DFT results

At the r2SCAN level, a single N₂ molecule in an interstitial position in amorphous 2:1 In-Ga oxide (charge 0, as an N2 molecule, with N bonded to In at 2.45 Å, and N bonded to no metal) (remark: a learned potential made the glass) shows a N–N bond length of 1.094 angstrom, a highest harmonic vibrational frequency of the defect atoms (host fixed) of 2383 cm⁻¹ and an average Bader charge of those N atoms of -0.05 e.